DFT results

| Formula | Symmetry | Case | Theory | Remark | Result |
|---|---|---|---|---|---|
| α-aluminum(III) oxide | - | interstitial C (C_i), M_tot = 0 μ_B at q = 0, M_tot = 1 μ_B at q = -1 | r2SCAN + one-dimensional multiphonon theory with HSE06 coupling | a lower electronic state was found; depends on where the coupling is taken; such values missed their lab check badly, and real capture can be far faster | σn (direct multiphonon, 300 K, q = 0) 3.4e-18 cm² |
| alpha-quartz SiO2 | P3221 | F on O's site, net spin 1 μB at charge 0 and 0 μB at charge -1, in a metastable form at charge -1 | HISS + one-dimensional multiphonon theory with HSE06 coupling | one charge is never the lowest (negative U); near or past the s-wave limit, so it only shows fast capture; such values missed their lab check badly, and real capture can be far faster | σn (direct multiphonon, 300 K, q = 0) 5.8e-14 cm² |
| elemental silicon-I | - | interstitial N (N_i), μ_tot(q = 0) = 1 μB, μ_tot(q = -1) = 0 μB, q = -1 in a metastable atomic configuration | DD-r2SCAN + one-dimensional multiphonon theory with HSE06 coupling | such values missed their lab check badly, and real capture can be far faster | σn (direct multiphonon, 300 K, q = 0) 4.6e-14 cm² |
| wurtzite gallium mononitride | - | N antisite on the Ga site (N_Ga), M_tot = 1 μ_B at q = +1, M_tot = 0 μ_B at q = 0 | HISS + one-dimensional multiphonon theory with HSE06 coupling | other routes probably dominate; depends on where the coupling is taken; such values missed their lab check badly, and real capture can be far faster | σn (direct multiphonon, 300 K, q = +1) 2.6e-21 cm² |
| monoclinic hafnium(IV) oxide | P2_1/c, #14 | substitutional Co on the Hf site (Co_Hf), M_tot = 5 μ_B at q = 0, M_tot = 4 μ_B at q = -1 | DD-r2SCAN + one-dimensional multiphonon theory with HSE06 coupling | the same atoms are lower as another defect; the host also self-traps holes; from an extrapolated curve; near or past the s-wave limit, so it only shows fast capture; such values missed their lab check badly, and real capture can be far faster | σp (direct multiphonon, 300 K, q = -1) 7.5e-13 cm² |
| InGaZnO4 (indium gallium zinc oxide) | P2/m, #10 | substitutional Os on the Ga site (Os_Ga), cation-ordered cell, M = 1 μB at charge +2, M = 0 μB at charge +1 | HISS + one-dimensional multiphonon theory with HSE06 coupling | the spin is unsure; other routes probably dominate; such values missed their lab check badly, and real capture can be far faster | σn (direct multiphonon, 300 K, q = +2) 7.6e-18 cm² |
| beta-Ga2O3 | C2/m | Cu on Ga's site, on the Ga site with 6 O neighbours at a mean 2.00 Å, net spin 2 μB at charge 0 and 1 μB at charge -1 | DD-r2SCAN + one-dimensional multiphonon theory with HSE06 coupling | from an extrapolated curve; depends on where the coupling is taken; such values missed their lab check badly, and real capture can be far faster | σn (direct multiphonon, 300 K, q = 0) 2e-22 cm² |
| 4H-carborundum | P6_3mc, #186 | substitutional Rh on the Si site (Rh_Si), Si(h) site, total magnetization 1 μ_B (q = 0) and 2 μ_B (q = -1) | HISS + one-dimensional multiphonon theory with HSE06 coupling | from an extrapolated curve; other routes probably dominate; such values missed their lab check badly, and real capture can be far faster | σn (direct multiphonon, 300 K, q = 0) 7.8e-19 cm² |
| alpha-germanium | - | interstitial C (C_i), M_tot = 1 μ_B at q = +1, M_tot = 0 μ_B at q = 0 | r2SCAN + one-dimensional multiphonon theory with HSE06 coupling | the spin is unsure; such values missed their lab check badly, and real capture can be far faster | σp (direct multiphonon, 300 K, q = 0) 3.4e-15 cm² |
| β-trisilicon tetranitride | P6_3/m, #176 | substitutional Rh on the Si site (Rh_Si), M_tot = 0 μ_B at q = -3, M_tot = 1 μ_B at q = -4 | r2SCAN + one-dimensional multiphonon theory with HSE06 coupling | one charge is never the lowest (negative U); the spin is unsure; an unsure charge correction; the repulsion is overstated; such values missed their lab check badly, and real capture can be far faster | σn (direct multiphonon, 300 K, q = -3) 6.1e-23 cm² |
| cubic diamond (carbon) | - | Ru substitutional (Ru_C), M_tot = 0 μ_B at q = 0, M_tot = 1 μ_B at q = -1 | HISS + one-dimensional multiphonon theory with HSE06 coupling | from an extrapolated curve; such values missed their lab check badly, and real capture can be far faster | σn (direct multiphonon, 300 K, q = 0) 4.3e-16 cm² |
| zinc-blende gallium monophosphide | - | substitutional Au on the Ga site (Au_Ga), M_tot = 2 μ_B at q = 0, M_tot = 1 μ_B at q = -1 | HISS + one-dimensional multiphonon theory with HSE06 coupling | the spin is unsure; from an extrapolated curve; other routes probably dominate; such values missed their lab check badly, and real capture can be far faster | σp (direct multiphonon, 300 K, q = -1) 3.4e-18 cm² |